When the reaction [C5H7O2]* + HfCp2Me2 → Me* + [C5H7O2]Hf(C5H5)2Me (HfCp2Me2 = bis(cyclopentadienyl)dimethylhafnium) at a full inhibitor layer of acetylacetone (enol) (bound by Hacac + NH2* → C5H7O2* + NH3; 3.4 per nm²) on amorphous Si3N4 with 4.3 NH2 and 4.3 NH per nm² (1.16 nm² cell) is calculated with r2SCAN+rVV10 (remark: not checked against measurements; from a constrained structure, not a true saddle; its edge-sharing tetrahedra may be unusually reactive; one patch of a glass that a learned potential made; the slab has a lower form), the transition-state energy relative to the separated reactants is 4.36 eV and the activation energy from the adsorbed state is 5.12 eV. We ran scalar-relativistic r2SCAN on a pair of neutral Na and Sn atoms in vacuum (pair energy minus the sum of the isolated-atom energies, lowest state found) (remark: not checked against measurements) and found that its two-body interaction energy at 1.2 Å separation is 40.18 eV, its two-body interaction energy at 1.3 Å separation is 26.64 eV, its two-body interaction energy at 1.4 Å separation is 18.05 eV, its two-body interaction energy at 1.5 Å separation is 12.42 eV, its two-body interaction energy at 1.6 Å separation is 8.597 eV and its two-body interaction energy at 1.8 Å separation is 3.946 eV. When a pair of neutral Sb and La atoms in vacuum (pair energy minus the sum of the isolated-atom energies, lowest state found) is calculated with scalar-relativistic MP2 (remark: not checked against measurements), the two-body interaction energy at 1.1 Å separation is 216.2 eV, the two-body interaction energy at 1.2 Å separation is 148.4 eV, the two-body interaction energy at 1.3 Å separation is 103.5 eV, the two-body interaction energy at 1.4 Å separation is 72.45 eV, the two-body interaction energy at 1.5 Å separation is 50.52 eV and the two-body interaction energy at 1.6 Å separation is 34.84 eV. We ran HSE06 on the complex formed by Si on the Hf site and a missing Hf atom in monoclinic HfO2 (P21/c, monoclinic) (charge -3, spin 1/2, about C1 symmetry, nucleus: Hf with 7 O at 2.04 to 2.24 Å, 2.21 Å from the atom with the most spin) (remark: the isotropic part lacks core polarization) and found that its principal component of A(¹⁷⁷Hf) with the smallest absolute value is -17.0 MHz, its intermediate-magnitude principal value of the ¹⁷⁷Hf hyperfine tensor is -17.7 MHz and its ¹⁷⁷Hf principal hyperfine coupling constant (largest in magnitude) is -19.3 MHz. We ran r2SCAN ΔSCF on r2SCAN+rVV10 geometries on a Cl atom (in ClSi; bonded to Si) of reacted SiCl4 (split into ClSi (on W) and 3 × Cl (on W)) on bare W(110) (coverage 0.88 per nm²) (remark: not checked against measurements; other products may be lower) and found that its Cl 2p3/2 core-electron binding energy shift (ΔCEBE) relative to Cl bound to Si in an isolated SiCl4 molecule once the adsorbate-free substrate's work function is added is -2.64 eV, its Cl 2p3/2 initial-state shift vs. Si-bound Cl in SiCl4(g), adsorbate-free surface work function added is -0.16 eV and its final-state component ΔE_final of the Cl 2p3/2 shift from Cl bonded to Si in SiCl4 gas, after addition of the work function of the surface without adsorbate is -2.48 eV. When a Fe interstitial defect in diamond cubic Si (charge 0, spin 1, about Td symmetry, nucleus: Si with 4 Si at 2.34 to 2.36 Å, 4.74 Å from the atom with the most spin, mean of 4 alike) is calculated with r2SCAN on HSE06 geometries, the local spin population from Voronoi analysis is 0.001 electrons. We ran dielectric-dependent range-separated hybrid r2SCAN on Au_ads on the S surface of free-standing monolayer 2H-MoSSe (Janus) and found that its charge state with the lowest formation energy at midgap EF is 0.00 e, its most positive stable charge state is 1 e and its lowest stable charge state is -1 e. When Te on the O site in bixbyite In2O3 (Ia-3, cubic) (charge +2, atom: O with 1 Te at 1.97 Å and 3 In at 2.24 to 2.40 Å, 2.0 Å from the defect) is calculated with HSE06 ΔSCF on r2SCAN geometries (remark: such values missed their lab check), the change in oxygen 1s binding energy from its perfect-crystal value is 1.89 eV. When the F-43m SiGe host with phosphorus incorporated at 3.12% of the silicon lattice positions (7.3×10²⁰ cm⁻³) (atomically ordered alloy, neutral dopants on a regular lattice, r2SCAN cell of the dopant-free crystal, SOC off) is calculated with LAK on r2SCAN geometries (remark: not checked against measurements), the EF − EC is 0.203 eV. When the reaction Al(N(CH3)2)2(iPr-amd)* → Al(N(CH3)2)(iPr-amd)* + N(CH3)2* on Al-terminated θ-CuAl2(001) (iPr-amd: N,N'-diisopropylacetamidinate) is calculated with optB88-vdW//rev-vdW-DF2 (remark: the same calculation in rev-vdW-DF2 missed its lab check), the forward barrier Ea,fwd, referenced to the adsorbed reactant is 0.63 eV and the ETS relative to the gas-phase reactant is -1.73 eV. We ran HSE06 (relaxed in HSE06) + transition-state theory with r2SCAN prefactors on interstitial H in amorphous In-Ga-Zn oxide (In:Ga:Zn = 4:2:3) (168-atom sample no. 4) (remark: a learned potential made the glass; the activation energy is too high, to judge by measurements) and found that its activation energy of diffusion for the defect in the +1 charge state, 100–400 °C is 1.64 eV and its log10 of the diffusion prefactor in cm²/s (charge +1, 100 to 400 °C) is -0.4. When the gas-phase reaction ZnCl(NEt2) → ZnHCl + EtN=CHMe is calculated with ωB97M(2)//PBE0-D3(BJ) (remark: not checked against measurements), the reaction enthalpy at 298 K is 87.5 kJ mol⁻¹.